Calculated properties

- amorphous gallium zinc oxide with an atomic Ga:Zn ratio of 5:1, Ga atom (bonded to 4 O at 1.80 to 1.89 Å) (the highest in coupling of 3 such), pristine, quenched model 7: HSE06 on r2SCAN geometries (remark: such values missed their lab check; a learned potential made the glass) quadrupole interaction constant C_Q of the ⁷¹Ga nucleus 31.0 MHz
- a-InGaZnO (In:Ga:Zn = 3:2:1), Ga atom (bonded to 5 O; 2.57 Å from the defect) at an O vacancy (charge 0; the missing O was bonded to 1 In, 1 Ga and 2 Zn; nearest metals In at 1.7 Å, Zn at 1.9 Å, Zn at 2.2 Å, Ga at 2.6 Å and In at 3.6 Å): LAK on r2SCAN geometries (remark: such values missed their lab check; a learned potential made the glass; includes a lasting rearrangement of the glass) quadrupole interaction constant C_Q of the ⁷¹Ga nucleus -16.1 MHz
- amorphous Ga2O3, Ga atom (bonded to 5 O at 1.85 to 2.10 Å) (the higher in coupling of 2 such), defect-free, quenched sample 7: HSE06 on r2SCAN geometries (remark: such values missed their lab check; a learned potential made the glass) quadrupole interaction constant C_Q of the ⁷¹Ga nucleus -6.5 MHz
- amorphous gallium zinc oxide with an atomic Ga:Zn ratio of 1:1, Ga atom (neighbours O at 1.82, 1.83 and 1.88 Å; H at 1.63 Å; nearest metal Ga at 3.03 Å; 1.63 Å from the defect) at an O vacancy holding one H (charge -1; as H on metal; the missing O was bonded to 1 Ga and 2 Zn; nearest metals Ga at 1.7 Å, Zn at 2.0 Å, Zn at 2.3 Å, Zn at 2.8 Å and Ga at 3.6 Å): LAK on r2SCAN geometries (remark: such values missed their lab check; a learned potential made the glass; it may ionize in a larger cell; metals trap two of the electrons; the sign means little, as η is near 1) quadrupole interaction constant C_Q of the ⁷¹Ga nucleus -9.1 MHz, asymmetry parameter of the nuclear quadrupole interaction 0.99
- a-InGaZnO (In:Ga:Zn = 4:1:1), Ga atom (bonded to 4 O; 3.76 Å from the defect) at an O vacancy holding two H (charge 0; as two H on metals; the missing O was bonded to 3 In and 1 Zn; nearest metals In at 2.2 Å, Zn at 2.2 Å, In at 2.3 Å, In at 2.5 Å and Ga at 3.2 Å): LAK on r2SCAN geometries (remark: such values missed their lab check; a learned potential made the glass) quadrupole interaction constant C_Q of the ⁷¹Ga nucleus 21.4 MHz
- amorphous In-Ga-Zn oxide (In:Ga:Zn = 1:4:1), Ga atom (bonded to 5 O; to 4 O without the defect; 3.90 Å from the defect) at an O vacancy holding two H (charge +2; as one H on metal and a hydroxyl; the missing O was bonded to 1 In, 1 Ga and 1 Zn; nearest metals Ga at 2.0 Å, In at 2.2 Å, Zn at 2.2 Å, Ga at 3.2 Å and Ga at 3.8 Å): LAK on r2SCAN geometries (remark: such values missed their lab check; a learned potential made the glass) quadrupole interaction constant C_Q of the ⁷¹Ga nucleus -26.3 MHz
- amorphous gallium zinc oxide with an atomic Ga:Zn ratio of 2:1, Ga atom (bonded to 4 O; 2.44 Å from the defect) at an O vacancy with one H 3.0 Å away (charge -1; as H on metal; the missing O was bonded to 2 Ga and 2 Zn; the metals nearest to the vacant site are Ga at 1.1 Å, Ga at 1.7 Å, Zn at 2.5 Å, Ga at 3.2 Å and Zn at 3.4 Å): r2SCAN (remark: such values missed their lab check; a learned potential made the glass; metals trap two of the electrons; includes a lasting rearrangement of the glass) quadrupole interaction constant C_Q of the ⁷¹Ga nucleus 21.2 MHz, asymmetry parameter of the nuclear quadrupole interaction 0.61
- amorphous indium gallium oxide with an atomic In:Ga ratio of 1:5, Ga atom (bonded to 5 O; 3.98 Å from the defect) at interstitial H (charge +1; as a hydroxyl; nearest metals Ga at 2.4 Å, Ga at 2.5 Å, Ga at 2.9 Å, In at 3.0 Å and Ga at 3.1 Å): r2SCAN (remark: such values missed their lab check; a learned potential made the glass; includes a lasting rearrangement of the glass) quadrupole interaction constant C_Q of the ⁷¹Ga nucleus -16.2 MHz, asymmetry parameter of the nuclear quadrupole interaction 0.39
- amorphous In-Ga-Zn oxide (In:Ga:Zn = 1:1:2), Ga atom (bonded to 4 O; 3.38 Å from the defect) at an O vacancy holding one H (charge -1; as H on metal; the missing O was bonded to 2 Ga and 1 Zn; nearest metals Ga at 1.5 Å, Ga at 1.7 Å, Zn at 2.1 Å, Zn at 3.2 Å and Zn at 3.4 Å): LAK on r2SCAN geometries (remark: such values missed their lab check; a learned potential made the glass; metals trap two of the electrons, and in HSE06 such forms are almost never as stable as charge +1) quadrupole interaction constant C_Q of the ⁷¹Ga nucleus 7.2 MHz
- amorphous In-Ga oxide (In:Ga = 1:2), Ga atom (bonded to 4 O at 1.83 to 1.87 Å), defect-free, quenched sample 8: r2SCAN (remark: such values missed their lab check; a learned potential made the glass) quadrupole interaction constant C_Q of the ⁷¹Ga nucleus -12.1 MHz, asymmetry parameter of the nuclear quadrupole interaction 0.54
- amorphous In-Ga-Zn oxide (In:Ga:Zn = 1:2:1), Ga atom (bonded to 4 O; 2.73 Å from the defect) at interstitial H (charge +1; as a hydroxyl; nearest metals Ga at 2.4 Å, Zn at 2.6 Å, Ga at 2.7 Å, Ga at 3.3 Å and In at 3.4 Å): HSE06 on r2SCAN geometries (remark: such values missed their lab check; a learned potential made the glass) quadrupole interaction constant C_Q of the ⁷¹Ga nucleus 9.5 MHz
- amorphous indium gallium oxide with an atomic In:Ga ratio of 1:1, Ga atom (bonded to 5 O; 3.02 Å from the defect) at an O vacancy (charge +2; the missing O was bonded to 2 In and 1 Ga; nearest metals In at 2.1 Å, In at 2.7 Å, Ga at 3.0 Å, Ga at 3.0 Å and Ga at 3.2 Å): r2SCAN (remark: such values missed their lab check; a learned potential made the glass; includes a lasting rearrangement of the glass) quadrupole interaction constant C_Q of the ⁷¹Ga nucleus 16.9 MHz, asymmetry parameter of the nuclear quadrupole interaction 0.32
- a-InGaZnO (In:Ga:Zn = 2:3:1), Ga atom (bonded to 5 O; 2.99 Å from the defect) at interstitial H (charge -1; as a hydroxyl; nearest metals Ga at 2.4 Å, Zn at 2.6 Å, In at 2.8 Å, Ga at 3.0 Å and Ga at 3.1 Å): HSE06 on r2SCAN geometries (remark: such values missed their lab check; a learned potential made the glass; metals trap two of the electrons, and in HSE06 such forms are almost never as stable as charge +1; includes a lasting rearrangement of the glass) quadrupole interaction constant C_Q of the ⁷¹Ga nucleus 14.4 MHz